DFT results

With r²SCAN with independent particles and HSE06's gap, at 589 nm, we obtain for β-HfMo2O8 (gap: HSE06, wavelength: 589, thickness: 500) a refractive index at 589 nm, if that lies below the direct gap of 2.227 and a birefringence at 589 nm, if that lies below the direct gap of 0.171.